Calculated properties

Compound & Symmetry & Functional & Result & measured \\
\hline
RaLaFe2O5 & P4/mmm & DFT (r2SCAN) & mass density 7.49 g/cm^3; formation energy with respect to competing phases 19 meV per atom; cohesive energy (E_coh) 5.70 eV/atom & - \\
monoclinic ordered In0.8Ga0.2N & P2_1 & DFT (r2SCAN) & mass density 6.79 g/cm^3; formation energy with respect to competing phases 21 meV per atom; cohesive energy (E_coh) 3.83 eV/atom & - \\
Hf5Ti2CuAl & Cmmm & DFT (r2SCAN) & mass density 10.38 g/cm^3; formation energy with respect to competing phases 55 meV per atom; cohesive energy (E_coh) 5.53 eV/atom; Fermi-level density of states 0.72 per eV per atom & - \\
Mn2VAl & Fm-3m & DFT (r2SCAN) & mass density 5.62 g/cm^3; formation energy with respect to competing phases -32 meV per atom; cohesive energy (E_coh) 4.04 eV/atom; Fermi-level density of states 0.42 per eV per atom & - \\
monoclinic Ga2Ti7O6 & C2/m & DFT (r2SCAN) & mass density 5.34 g/cm^3; formation energy with respect to competing phases -12 meV per atom; cohesive energy (E_coh) 6.05 eV/atom; Fermi-level density of states 0.33 per eV per atom & - \\
tetragonal NaBaTiSbO6 & P4/nmm & DFT (r2SCAN) & mass density 5.66 g/cm^3; formation energy with respect to competing phases 42 meV per atom; cohesive energy (E_coh) 5.29 eV/atom & - \\
Ti3Ta5C4 & R3m & DFT (r2SCAN) & mass density 11.19 g/cm^3; cohesive energy (E_coh) 7.72 eV/atom; Fermi-level density of states 0.52 per eV per atom & - \\
tetragonal ZrOsB & I4_1/amd & DFT (r2SCAN) & mass density 12.00 g/cm^3; cohesive energy (E_coh) 7.06 eV/atom; Fermi-level density of states 0.477 per eV per atom & - \\
SrPtIn2 & Cmcm & DFT (r2SCAN) & mass density 8.65 g/cm^3; formation energy with respect to competing phases -33 meV per atom; cohesive energy (E_coh) 3.87 eV/atom; Fermi-level density of states 0.41 per eV per atom & - \\
Tc4N & P2/m & DFT (r2SCAN) & mass density 10.73 g/cm^3; formation energy with respect to competing phases 90 meV per atom; cohesive energy (E_coh) 6.04 eV/atom; Fermi-level density of states 0.54 per eV per atom & - \\
ZrTa2B6 & P6/mmm & DFT (r2SCAN) & mass density 10.09 g/cm^3; formation energy with respect to competing phases 30 meV per atom; cohesive energy (E_coh) 7.35 eV/atom; Fermi-level density of states 0.21 per eV per atom & - \\
titanium dioxide-B & - & DFT (r2SCAN) & mass density 3.72 g/cm^3; formation energy with respect to competing phases -149 meV per atom; cohesive energy (E_coh) 6.78 eV/atom & density 3.73 g/cm³ (TiO2(B), monoclinic); TiO2 (phase not stated): cohesive energy 456 kcal/mol (total bonding energy per mole of formula units) \\